[r2SCAN+rVV10] lone gold adatom on suspended monolayer 1H-WSe₂ with a tungsten monovacancy (remark: not checked against measurements; from below, a trap on the path costs more to leave; leaving the opening costs more): top-to-bottom penetration barrier (Eb) from the as-landed adsorbed state = 0.01 eV, out-of-plane diffusion barrier across the sheet from the bottom side, from the landing site = 0.01 eV